Simulation summary

- (010)-oriented monoclinic CuNiZr2 surface in #11, 8.3-Å-thick slab: HSE06 (remark: doubtful: it includes the strain energy of another functional's geometry) surface energy 1.9 J/m2
- TaPt in Pmma, (001) surface, 5.0 Å film: EAM (force field) (remark: doubtful: this method may have relaxed the cell to another structure than the given one) surface energy 1.7 J/m2
- (110)-oriented tetragonal LaMgSi2 surface in #141, 4.5-Å-thick slab: HSE06 (remark: doubtful: it includes the strain energy of another functional's geometry) surface energy 1.1 J/m2
- (100)-oriented tetragonal BiCuBaAs surface in #129, 8.7-Å-thick slab: LDA (remark: doubtful: it includes the strain energy of another functional's geometry) surface energy 0.6 J/m2
- (010)-oriented monoclinic Ni2TiNa2S4 surface in #12, 7.0-Å-thick slab: GGA-PBEsol surface energy 0.8 J/m2
- In3BiTe4 in I4/mmm, (100) surface, 6.2 Å film: GGA-PBEsol surface energy 0.2 J/m2
- (100)-oriented orthorhombic PdTi5 surface in #65, 8.7-Å-thick slab: r2SCAN+SOC (remark: doubtful: it includes the strain energy of another functional's geometry) surface energy 1.9 J/m2
- (10-10)-oriented hexagonal Bi2PdY6 surface in #189, 14.5-Å-thick slab: r²SCAN surface energy 0.8 J/m2
- Cs2SbOF5 in I4mm, (100) surface, 9.5 Å film: SevenNet-0 (machine-learned potential) surface energy 0.1 J/m2
- Ca2AlGeAs in P21/m, (010) surface, 8.5 Å film: SevenNet-0 (machine-learned potential) surface energy 0.7 J/m2
- (110)-oriented cubic RuMoWV surface in #216, 4.3-Å-thick slab: SevenNet-l3i5 (machine-learned potential) surface energy 2.1 J/m2
- Y5Au4Al in P4/mmm, (110) surface, 5.0 Å film: LDA surface energy 1.4 J/m2